Computed values

Q: What does DFT-PBEsol give for molybdenum(III) chloride (MoCl₃) (Pm3̄m) (at 1 GPa)?
A: The real part of the complex refractive index at 193 nm is 1.259.

Q: What does DFT-r2SCAN give for Cs₄Ge₂Cl₄IBr₃ (Amm2)?
A: The real part of the complex refractive index at 193 nm is 1.663.

Q: What does DFT-PBEsol give for InNbP2O8 (C2/m) (at 3 GPa)?
A: The real part of the complex refractive index at 193 nm is 1.242 and the imaginary refractive index (193 nm) is 1.112.

Task: estimate the DFT-PBEsol result for HgPt₂Sc (P4/mmm) (remark: doubtful: two programs disagree under PBEsol).
Answer: real part of the complex refractive index at 193 nm 1.011